- Al(N(CH3)2)3 adsorbed on Al-terminated θ-CuAl2(001) precovered with 8.2 Cl per nm², slab cell with a surface area of 1.83 nm²: r²SCAN+rVV10//rev-vdW-DF2 (remark: the same calculation in rev-vdW-DF2 missed its lab check on clean surfaces; the surface itself rearranges; it binds differently on the clean surface) adsorption energy difference from the bare surface (positive if weaker) 2.21 eV
- Al(CH3CH(CH2)CH3)3F adsorbed on Al-terminated D023-ZrAl3(110): rev-vdW-DF2 sum of net atomic Bader charges over the adsorbate -1.03 e, adsorption-induced work function shift Δφ for a surface area of 2.45 nm² per adsorbate 0.10 eV, harmonic ν$_{max}$ of the adsorbate 3004 cm-1
- perovskite SrHfO$_{3}$:C (1 C_Hf per 8 f.u.), zero stress, P1, pseudocubic a ≤ b ≤ c: LDA (remark: the same calculation in r2SCAN+rVV10 missed its lab check) frequency of the a-polarised soft phonon 251 cm-1, soft-mode frequency ω$_{s}$ in the b direction 228 cm-1, soft-mode frequency along the c axis 246 cm-1, soft-mode fraction of the ionic dielectric tensor component ε$_{ion}$,aa 0.10, soft-mode share of the b-axis lattice permittivity 0.13, Δε$_{soft}$/ε$_{ion}$ along c 0.07
- C-doped m-HfO$_{2}$ (P21/c), 1.56% of anion sites substituted, with 1.56% compensating O vacancies, fully relaxed Hf$_{32}$CO$_{62}$ supercell: LDA mean strain-clamped static permittivity, electronic plus ionic 17.4, lowest eigenvalue of the clamped static dielectric tensor 14.7, second-largest principal static permittivity at constant strain 18.2, largest principal static ε$_{r}$ at constant strain 19.4
- N vacancy near the SiO$_{2}$/polar-GaN interfaces, 0.7 Å into the GaN from interface 2, the N face, (000-1), of GaN against SiO2, total charge +2, reaction: H in the N vacancy → the vacancy + H on a nearby anion: HSE06 + transition-state theory with a kT/h prefactor (remark: one path at one site in one model; may include a change elsewhere in the stack; not checked against measurements) log₁₀ of the forward reaction rate (s⁻¹) including zero-point energy at 125 °C -4.9, log₁₀ of the forward reaction rate (s⁻¹) including zero-point energy at 400 °C 2.6, common logarithm of the zero-point-corrected back-reaction rate in s⁻¹ at 125 °C -10.0, common logarithm of the zero-point-corrected back-reaction rate in s⁻¹ at 400 °C -0.4
- hydroxylated α-Al2O3(0001), with 15.3 bridging OH per nm², C atom (in C4H10AlO; bonded to 2 H, O and C) of the adsorbed product of the step O-AlEt2* + H2O2 → O-AlEt(OEt)* + H2O (earlier: AlEt3 monomer binds at O-H and loses Et as C2H6), coverage 0.73 per nm²: PBEsol ΔSCF on r²SCAN+rVV10 geometries (remark: its lab check passed, but had no case like this; the product may have lower forms) C 1s binding energy (referenced to the vacuum level of the adsorbate-free surface, calibrated to one measured line) 290.49 eV
- a-SiO$_{2}$ surface at a coverage of 4.1 F nm⁻², etch step (*O)2SiF2 + H(g) → (*O)SiF2• + *OH (H• breaking the Si-O back bond, from the O side), initial bond lengths of one Si at the site: Si–F 1.56, 1.58 Å and Si–O 1.60, 1.61 Å, 1.61 Å bond cleaved, 1.45 nm² cell: rev-vdW-DF2//r²SCAN+rVV10 (remark: not checked against measurements; one patch of a glass that a learned potential made; one site of one small amorphous model; other bonds change too; the surface is metastable, as it has a lower form) energy of reaction (infinitely separated reactants to product) 0.28 eV
- Mg-for-Al substitution at the Σ5 (310)[001] symmetric tilt grain boundary in RhAl of CsCl type, A = 0.84 nm² per solute: r²SCAN (remark: not checked against measurements) Rice-Wang ΔW$_{sep}$ per solute, no solute migration to a better surface site after cleavage (< 0 embrittling) 0.05 eV, W$_{sep}$(segregated) − W$_{sep}$(clean), as-cleaved solute position 0.01 J m-2, ΔE$_{seg}$,surf vs substitutional site in bulk RhAl, as-cleaved solute position, negative if bound -0.02 eV
- aqueous conversion of [Cd(C3H4N2)2(H2O)4]²⁺ (octahedral, singlet, ligand bound by 2 ring N, protonated at ring N ×2) to [Cd(C3H4N2)2(H2O)5]²⁺ (pentagonal bipyramidal, singlet, ligand bound by 2 ring N, protonated at ring N ×2), balanced by liquid water; ligand, in any protonation state: imidazole: LC-ωPBE-D3(BJ)/SMD//B3LYP-D4 with no outer waters (remark: not checked against measurements) standard free energy change ΔG° at 25 °C 16.5 kJ mol⁻¹
- polar orthorhombic (Pca21) HfO$_{2}$ with Sn on 6.25% of the cation sites, (111) film, +2% biaxial strain, one Hf$_{30}$Sn$_{2}$O$_{64}$ SQS, lowest-barrier unconstrained switching path found, 32 f.u.: GGA-PBEsol (remark: not checked against measurements) polarisation switching barrier 37.7 meV per formula unit
- clean Co(0001), ordered monolayer of the carboxylic acid C13H23F3O2 (R-COOH → RCOO* + ½ H2, R = 12,12,12-trifluorododecyl), molecules packed at 3.17 per nm², 1 to a cell: optB88-vdW on rev-vdW-DF2 geometries (remark: not checked against measurements; uncertain by about 0.2 μB) Δμ$_{spin}$ of the ferromagnetic slab (coated − uncoated) -0.1 μB per molecule
- HfO2/SiO2 on Si(001), Si atom (bonded to 3 O at 1.66 to 1.69 Å and 1 Hf at 2.75 Å; 1.5 Å from the defect's centre; 0.9 Å into the amorphous SiO2 from the SiO2/HfO2 interface nearest the channel's upper face) at an O vacancy (charge 0; 0.5 Å into the amorphous SiO2 from the SiO2/HfO2 interface nearest the channel's upper face) in a stack: r²SCAN ΔSCF on HSE06 geometries (remark: atoms' shifts narrowly missed their lab check; one small model of the interface; the frozen core made Si's shifts 12% too large in test molecules; includes this model's interface dipole) Si 2p XPS chemical shift from the mean binding energy inside the defect-free silicon 1.67 eV
- bond-breaking step HCHO* → HCO* + H* on oxygen-precovered ruthenium (0001), 11.8 O nm⁻², slab cell with a surface area of 1.02 nm²: RPBE//rev-vdW-DF2 (remark: the barrier may be too high, as the path starts above the reactants' lowest state; any barrier to entering the layer is left out) saddle-point energy with respect to the gaseous reactant 1.09 eV
- amorphous In-Ga-Zn oxide (In:Ga:Zn = 1:4:1), Zn atom (bonded to 4 O at 1.97 to 2.04 Å), defect-free, quenched sample 6: LAK on r²SCAN geometries (remark: such values missed their lab check; a learned potential made the glass) ⁶⁷Zn C_Q 31.1 MHz
- the gas-phase protolysis WH2Cp2 + HBr → WHCp2Br + H2: r²SCAN-D4//ωB97X-D3(BJ) (remark: the same calculation in ωB97M-V missed its lab check on transition metals' reaction enthalpies) Δ$_{r}$H(298 K) -69.8 kJ mol⁻¹
- near-interface Ga dangling bond with three As back-bonds at Al$_{2}$O$_{3}$/In$_{0.5}$Ga$_{0.5}$As(110), 1.2 Å into the In0.5Ga0.5As from interface 1, the upper (110) face of In0.5Ga0.5As against Al2O3, total charge 0, reaction: Ga-H + H′2 → Ga-H′ + HH′: r²SCAN + harmonic transition-state theory (remark: one path at one site in one model; only H's modes are counted, with one too many at the saddle; no tunnelling; not checked against measurements) forward H/D kinetic isotope effect at 125 °C 1.1, forward H/D kinetic isotope effect at 400 °C 1.2, hydrogen-to-deuterium isotope effect on the backward reaction rate at 125 °C 1.0, hydrogen-to-deuterium isotope effect on the backward reaction rate at 400 °C 1.2
- Pd in Fm-3m, vacancy-trapped bromine, Br adjacent to 12 Pd: r²SCAN (remark: not checked against measurements; run without spin, though r2SCAN would give the crystal moments; the small cell strains the interstitial, raising its energy) binding energy E$_{b}$ between the vacancy and the Br interstitial (zero-point vibrations omitted, positive if binding is favourable) 3.96 eV, interstitial Br–vacancy binding energy including zero-point energy (positive = attractive) 4.00 eV
- monoclinic O$_{2}$Zr, gallium on the zirconium site (Ga$_{\mathrm{Zr}}$), total magnetic moment 2 μB for q = +1 and 1 μB for q = 0, metastable configuration at q = +1: HSE06 + one-dimensional multiphonon theory (remark: the same atoms are lower as another defect; the host also self-traps holes; from an extrapolated curve; near or past the s-wave limit, so it only shows fast capture; such values missed their lab check badly, and real capture can be far faster) direct nonradiative multiphonon hole capture cross section at T = 300 K, initial charge state 0 1.1e-14 cm², direct nonradiative multiphonon hole capture cross section at T = 150 K, initial charge state 0 9.3e-15 cm², direct nonradiative multiphonon hole capture cross section at T = 450 K, initial charge state 0 1.4e-14 cm², hole capture coefficient C$_{p}$ at 300 K by direct multiphonon capture, initial charge state 0 7.3e-08 cm³/s, E$_{a}$ of the hole-capture cross-section σ$_{p}$(T) around 300 K (initial charge state q = 0) 0.01 eV
- (0001)-oriented β-Si$_{3}$N$_{4}$ with 6.0 NH$_{2}$ and 6.0 NH surface species per nm², band of the rock of NH2 bonded to Si (2 modes per cell) at the reacting site after the step N-H* + Mo(NtBu)2(NMe2)2 → N-Mo(NtBu)2(NMe2)* + HNMe2, 1.5 nm² per periodic cell: r²SCAN+rVV10 (remark: not checked against measurements; the product may have lower forms) out-of-plane IR intensity per cell 0.3 km/mol
- free monolayer of h-BN, one impact of a neutral 5 eV F atom, incident along the normal, aimed at a point 0.1 Å from the highest B atom, on a line that passes 0.10 Å from B at the top and 1.38 Å from N at the top, slab at 0 K, at the moment of the greatest force on the projectile: HSE06 on r²SCAN geometries (remark: not checked against measurements; one trajectory, not a mean) potential energy referenced to the undisturbed surface and a distant projectile 3.61 eV
- SrTiO$_{3}$-based perovskite alloy with 6 Ca on the Sr sublattice and 6 Hf on the Ti sublattice per 8 formula units, one SQS supercell relaxed to zero stress, P1 symmetry: HSE06 on r²SCAN+rVV10 geometries (remark: not checked against measurements) computed bandgap energy 4.83 eV
- clean Ge(001)-2x1, reaction Sb(CH3)3(g) → Sb(CH3)2* + CH3* (dissociative adsorption; the two halves go to facing atoms of two dimer rows) at whichever two nearby dimer atoms give the lowest path (bare Ge and bare Ge), in-plane supercell area 2.56 nm²: transition-state theory on HSE06-D3(BJ)//r²SCAN+rVV10 (remark: r2SCAN+rVV10 missed its lab check on barriers) base-10 logarithm of the rate constant (s⁻¹) at 300 °C, with the adsorbed state as the initial state 2.0, base-10 logarithm of the rate constant (s⁻¹) at 400 °C, with the adsorbed state as the initial state 3.5, base-10 logarithm of the rate constant (s⁻¹) at 500 °C, with the adsorbed state as the initial state 4.6
- c-Si, bismuth-bismuth pair (Bi$_{\mathrm{Si}}$–Bi$_{\mathrm{Si}}$), μ$_{tot}$(q = +1) = 1 μB, μ$_{tot}$(q = 0) = 0 μB: DD-r²SCAN (remark: one charge is never the lowest (negative U); it has rearranged away from the named sites; the pair isn't bound at some charges; one vibration describes it poorly; from an extrapolated curve; such barriers missed their lab check, and real ones can be far lower) classical electron capture barrier at charge +1 from the configuration coordinate diagram 0.01 eV, Marcus barrier height for electron trapping at the defect with charge +1 0.00 eV, classical hole-capture energy barrier from the crossing of the configuration-coordinate curves, initial charge 0 1.01 eV, activation barrier for capture of a hole at charge 0, Marcus model 0.20 eV
- interstitial Ir atom in hydrogenated amorphous carbon (a-C:H) containing 36 at.% H, E$_{F}$ − E$_{VBM}$ = E$_{g}$/2: HSE06 on r²SCAN geometries (remark: not checked against measurements; the glass is a bond-switching model; charge or spin leaves the guest in some cells) ground-state charge state 0.00 e
- Cu in Fm-3m, randomly placed Mg atoms on Cu sites, 5.8 per 100 lattice sites: LDA on PBEsol geometries g(E$_{F}$), electronic density of states per atom at the Fermi level 0.29 states/(eV atom)
- CH$_{3}$ on Si-terminated tetragonal MoSi$_{2}$(112) with 2.4 (CH$_{3}$)$_{3}$CN nm⁻² preadsorbed, slab cell with a surface area of 1.65 nm²: r²SCAN+rVV10//rev-vdW-DF2 (remark: the same calculation in rev-vdW-DF2 missed its lab check on clean surfaces; the clean surface's cell may differ in width) adsorption energy difference from the bare surface (positive if weaker) 0.36 eV
- amorphous In-Ga-Zn-O (In:Ga:Zn = 2:3:1), In atom (neighbours O at 2.07, 2.09, 2.13, 2.15 and 2.26 Å; nearest metal Zn at 3.16 Å; 4.34 Å from the defect) at an O vacancy holding one H (charge 0; as H on metal; the missing O was bonded to 2 In and 2 Ga; nearest metals Ga at 2.0 Å, In at 2.1 Å, Ga at 2.2 Å, In at 2.2 Å and Zn at 3.4 Å): LAK on r²SCAN geometries (remark: not checked against measurements; a learned potential made the glass; it may ionize in a larger cell; the isotropic part lacks core polarization; this form is never the stable one in HSE06) isotropic ¹¹⁵In HFCC 148 MHz, ¹¹⁵In hyperfine interaction along the principal axis of weakest coupling 147 MHz, ¹¹⁵In hyperfine interaction along the principal axis of second-strongest coupling 148 MHz, ¹¹⁵In A-tensor principal value (largest by absolute value) 149 MHz
- AlN in P63mc, recoiling Al atom, wurtzite structure, bonded to 4 N, 192-atom cell at 0 K, kicked about 3° off [0001], 3° from pointing at a bonded neighbour, on a line that passes 0.1 Å from the N atom 1.9 Å ahead: r²SCAN molecular dynamics (remark: not checked against measurements; from the kinematics of one head-on collision with a free atom) E$_{min}$ of Xe ions to transfer E$_{d}$ (any surviving defect) 180 eV, threshold electron energy for any lasting knock-on damage 731 keV
- NTi$_{2}$ in P4$_{2}$/mnm, diffusion of interstitial rhodium: RPBE on r²SCAN geometries (remark: not checked against measurements) migration energy along [001] 0.37 eV, migration barrier in all three dimensions 2.03 eV, solution energy at the highest saddle point, relative to bulk Rh 3.88 eV
- interstitial N near the interface of amorphous HfO2 on amorphous InGaZn4O7, 0.6 Å into the amorphous HfO2 from interface 2, bonded to 3 O at charge +5, bonded to 1 Hf + 1 In + 1 O + 1 Zn at charge -1: HSE06 (remark: one site in one model; shallow levels aren't counted; includes a wider rearrangement of the stack; the defect moves or rebonds away from this site; its depth differs with its charge) stable charge state at the VBM of amorphous InGaZn$_{4}$O$_{7}$ 5 e, equilibrium defect charge in the n-type limit, E$_{F}$ = E$_{C}$ of amorphous InGaZn$_{4}$O$_{7}$ -1 e
- fluorinated monoclinic ZrO2(-111), with 18.0 F per nm², reaction ZrI3* + F* + HI(g) → ZrI4* + HF(g) at a top Zr atom (originally bonded to 6 F; already out on the surface, 6.4 Å from its lattice site), in a rebuilt form of the surface, 1.33 nm² cell: HSE06-D3(BJ)//r²SCAN+rVV10 (remark: not checked against measurements; a state may be metastable; includes a rearrangement of the surface; the surface has many rebuilt forms, and lower ones may exist; the surface is metastable, as it has a lower form) reaction energy of ligand uptake 0.18 eV
- elementary step Al(CH$_{3}$)$_{2}$Cl* → Al(CH$_{3}$)Cl* + CH$_{3}$* on NiAl(110) (Al/Ni termination) precovered with 3.7 Cp per nm², slab cell with a surface area of 1.64 nm²: optB88-vdW//rev-vdW-DF2 (remark: the same calculation in rev-vdW-DF2 missed its lab check on clean surfaces' barriers) intrinsic activation energy of the surface step, from the adsorbed reactant 0.94 eV, saddle-point energy with respect to the gaseous reactant 0.08 eV